Simulation summary

## RbBi2Br7 (100) [P-1, no. 2], 14.7 Å film
HISS results
remark: doubtful: it includes the strain energy of another functional's geometry
surface formation energy: 0.14 J/m²

## Pd2CuIn (11-20) [P3m1, no. 156], 7.3 Å film
PBEsol results
surface formation energy: 0.99 J/m²

## SnGeSeTe (11-20) [R3m, no. 160], 6.3 Å film
PBEsol results
surface formation energy: 0.44 J/m²

## MgGaNO (100) [Pca21, no. 29], 11.2 Å film
PBEsol results
surface formation energy: 1.58 J/m²

## V11Co [Immm], (001) surface, 12.3 Å film
PET-OMat-S (machine-learned potential) results
surface formation energy: 2.66 J/m²

## AuCu3 [I4/mmm], (100) surface, 7.4 Å film
r2SCAN+SOC results
remark: doubtful: it includes the strain energy of another functional's geometry
surface formation energy: 1.56 J/m²

## K2Ni3Se4 (010) [Fddd, no. 70], 10.4 Å film
PBEsol results
surface formation energy: 0.77 J/m²

## Co4Pt5Ni (110) [P4/mmm, no. 123], 3.8 Å film
HSE06 results
remark: doubtful: it includes the strain energy of another functional's geometry
surface formation energy: 1.91 J/m²